First-principles data

Crystal  Space group  System  Functional  Remark  Frequency of the lowest Γ-point optical mode (negative values denote imaginary frequencies) [1/cm]
ordered KI0.75Cl0.25  Pm-3m, cubic  -  PET-MAD-S 1.6+D3(BJ) (machine-learned potential)  -  28.25
2H-WSe2  -  -1.5% equibiaxial strain in (0001)  PET-MAD-S 1.6+D3(BJ) (machine-learned potential)  -  17.92
In6PAs2Sb3  P3m1  -  PBEsol  -  23.68
ordered AlP0.25As0.5Sb0.25  Amm2, orthorhombic  -  PET-OMat-S (machine-learned potential)  -  48.56
Ti4VN5  R-3m, rhombohedral  -  MACE-MPA-0 (machine-learned potential)  -  124.8
Ba3ZnP2O  P4/mmm, tetragonal  -  PBE  -  -118.7
half-Heusler LuNiSb  F-43m, cubic  +3.6% equibiaxial strain in (111)  PBEsol  -  145.8
WCr2B3  Cmcm, orthorhombic  -  SevenNet-0 (machine-learned potential)  -  88.25
ordered Mg0.5Cd0.5Ga2O4  F-43m, cubic  -  PBEsol  -  129.5
SnTe2  -  2D sheet  r2SCAN  -  70.62
Ta3W2C5  R-3m, rhombohedral  -  PET-OMat-S (machine-learned potential)  -  51.39
Mn2FeCo  Pmm2, orthorhombic  -  PBE  doubtful  160.9